{"compound": "In4PbBi3", "space_group": "I4/mcm", "system": "(211) surface", "method": "r2SCAN+rVV10", "E_surf [J/m²]": 0.50}
{"compound": "Ag2CdSiO4", "space_group": "No. 31", "method": "r2SCAN+rVV10", "V/N [Å³/atom]": 13.8}
{"compound": "HfFeP", "space_group": "Pnma", "method": "DFT-r2SCAN", "V/N [Å³/atom]": 14.1}
{"compound": "GeMoO4", "space_group": "P21/c", "method": "r2SCAN+U", "heat of formation [eV/atom]": -1.96}